DFT results

crystal & space group & case & functional & harmonic mean of the directional hole effective masses [m₀] & E(ε) − E(0) [meV/atom] & uniaxial stress σ (positive in tension) [GPa] \\
\hline
tetragonal XeF2 (xenon difluoride) & I4/mmm, no. 139 & -1.5% uniaxial deformation along [001] & rVV10 & 1.393 & 0.741 & -0.780 \\